Computed values

At the PBEsol (partly with r2SCAN force constants) + T-matrix and Boltzmann transport level, scandium substituting for silicon (Sc_Si) in 4H-silicon carbide (4H polytype, quasicubic silicon site, -1 charge state, without phonon-electron scattering, orientational average) (remark: the same calculation in r2SCAN missed its lab check on dopants that give free carriers; the defect's scattering is probably a little low; from a small supercell, whose images affect the defect strongly) shows a κL at 300 K with 1 × 10¹⁷ defects/cm³ of 424 W/m·K, a κ_lat(300 K) at a defect concentration of 1×10¹⁸ cm⁻³ of 410 W/m·K, a κph (T = 300 K, n_def = 1 × 10¹⁹ cm⁻³) of 339 W/m·K, a phonon thermal conductivity at 300 K and a defect density of 1 × 10²⁰ cm⁻³ of 201 W/m·K and a phononic thermal conductivity at 300 K with 1 × 10²¹ defects per cubic centimetre of 87.3 W/m·K.